Crystal & Space group & Theory & Result \\
\hline
V4O3F9 & P1 & r2SCAN+U & per-atom electron population of the occupied V(3d) states 2.9; centroid of the occupied V 3d PDOS (E$_{VBM}$ = 0) -3.49 eV; per-atom electron population of the occupied O(2p) states 4.6; centroid of the occupied O 2p PDOS (E$_{VBM}$ = 0) -3.90 eV; per-atom electron population of the occupied F(2p) states 5.6; centroid of the occupied F 2p PDOS (E$_{VBM}$ = 0) -4.93 eV \\
BiZnIn2O6 & R3 & r²SCAN & per-atom electron population of the occupied Bi(6s) states 1.5; centroid of the occupied Bi 6s PDOS (E$_{VBM}$ = 0) -9.20 eV; per-atom electron population of the occupied Bi(6p) states 1.2; centroid of the occupied Bi 6p PDOS (E$_{VBM}$ = 0) -4.80 eV; per-atom electron population of the occupied Zn(3d) states 9.9; centroid of the occupied Zn 3d PDOS (E$_{VBM}$ = 0) -5.43 eV \\
orthorhombic Mg$_{2}$Ni$_{2}$Zn & #71 & r²SCAN & per-atom electron population of the occupied Ni(3d) states 9.1; Ni 3d-band center vs. E$_{F}$ (occupied states) -1.63 eV; per-atom electron population of the occupied Zn(3d) states 10; Zn 3d-band center vs. E$_{F}$ (occupied states) -7.28 eV \\
orthorhombic La$_{2}$Ag$_{3}$Ga & #25 & r²SCAN & per-atom electron population of the occupied Ga(4s) states 1.3; Ga 4s-band center vs. E$_{F}$ (occupied states) -6.21 eV; per-atom electron population of the occupied Ga(4p) states 2.3; Ga 4p-band center vs. E$_{F}$ (occupied states) -1.80 eV \\